First-principles data

PbUO2(SeO3)2 (Pmc21) was studied in r2SCAN, where its formation energy per atom equals -1.8 eV/atom.
Within r²SCAN+rVV10, Cs2LiCaBr5 (Cmc21) is found to have a formation energy per atom of -2.1 eV/atom.
hexagonal YCuO3 (No. 185) was studied in r2SCAN, where its formation energy per atom equals -2.2 eV/atom.
monoclinic Ba5Cu (No. 8) was studied in r2SCAN, where its formation energy per atom equals 0.0 eV/atom.
Within r2SCAN, tetragonal Sr2Ni3ZnAs4 (No. 115) is found to have a formation energy per atom of -0.7 eV/atom.
monoclinic CsCeCr2O8 (No. 12) was studied in r²SCAN+U, where its formation energy per atom equals -2.3 eV/atom.
Within r2SCAN, tetragonal TaPt2Zn (No. 123) is found to have a formation energy per atom of -0.7 eV/atom.
ScIr2O6 (P-31m) was studied in r2SCAN, where its formation energy per atom equals -1.6 eV/atom.